First-principles data

crystal  space group  system  method  result
Pd-Al compound Pd2Al  Pnma  Au_Al defect, 1 in 8  r²SCAN  DOS within ~0.4 eV of E_F 0.351 states/eV per atom
Co8Si  I4/mmm  (110) surface, 5.2 Å film  PBEsol  workfunction 4.91 eV